First-principles data

1. Ta3Mn2 in R-3m, rhombohedral: LDA calculated energy band gap 0.0 eV
2. ordered In0.8Al0.2N in Imm2, orthorhombic, +2.4% [010] uniaxial strain, lateral dimensions fixed: SevenNet-l3i5 (machine-learned potential) lowest optical phonon frequency at Γ (imaginary shown as negative) 79.52 cm⁻¹